- MoOI3 adsorbed on Mo(321): detailed balance with unit sticking on r2SCAN+rVV10//rev-vdW-DF2 (remark: the same calculation in rev-vdW-DF2 missed its lab check on binding energies; a pose with a barely broken bond is lower; some starts fell apart, so it may be short-lived) log10 of the desorption rate constant in s⁻¹ (200 °C) -66.3, log10 of the desorption rate constant in s⁻¹ (300 °C) -51.4, log10 of the desorption rate constant in s⁻¹ (400 °C) -40.9